Computed values

tetragonal Be7Si7B2As16 [P-4, no. 81] by HSE06 -> volume 18.1 Å³/atom
Al16O23 [P1] by HSE06 -> calculated band gap 4.34 eV
(010)-oriented orthorhombic Nb2BC surface [Cmcm, no. 63] by r²SCAN -> surface energy 2.21 J/m2
Li2HgSn2F12 [R-3], Mg on Li's site by a hydrogen-like model (on r2SCAN+rVV10's band mass) (remark: a hydrogen-like estimate) -> dopant donor level below the conduction-band bottom, by HSE06 0.15 eV, defect's deepest level by HSE06, from the nearer band edge 0.15 eV
orthorhombic IrSn2Ge [Cmce, no. 64] by r²SCAN -> volume 20.2 Å³/atom
KBaBiZrO6 [F-43m] by PBEsol -> density 6.55 g/cm³, energy above competing phases 3 meV/atom
cubic ordered LiBr0.25Cl0.75 [Pm-3m, no. 221] by r²SCAN -> net moment 0.00 μB/atom
AgAl23Sn12Te12 [P1] by HSEsol -> calculated band gap 0.84 eV